Simulation summary

| formula | case | functional | remark | infrared intensity (per cell, summed over both in-plane directions) [km/mol] |
|---|---|---|---|---|
| H/Si(001)-(2×1) (fully covered apart from the reacting sites) | band of the Si-Cl stretch of Cl bonded to Si (2 modes per cell) at the reacting site after the step SiH2Cl2(g) → SiH2Cl* + Cl* (at the two atoms of one dimer (bare Si and bare Ge)), computational cell 2.4 nm² in area | GGA-PBEsol | not checked against measurements; the product may have lower forms; rough, from few k-points | 29 |
| α-cristobalite SiO2(101) with 4.9 single silanols per nm² | band of the O-H stretch of OH bonded to Si (3 modes per cell) at the reacting site before the step O-H* + MoOCl4 → O-MoOCl3* + HCl, 1.6 nm² cell | GGA-PBEsol | not checked against measurements; rough, from few k-points | 1200 |